orthorhombic Ag4Au8Si (Pmm2, no. 25); r2SCAN meta-GGA; plasma frequency ωp: 5.48 eV; RMS Fermi velocity: 8.80 ×10⁵ m/s; product of electrical resistivity ρ and carrier mean free path λ: 15.2 ×10⁻¹⁶ Ω m²; minimum plasma energy ħω_p: 4.45 eV; maximum plasma frequency: 6.07 eV; product of resistivity and electron mean free path along the most favourable axis: 12.9 ×10⁻¹⁶ Ω m²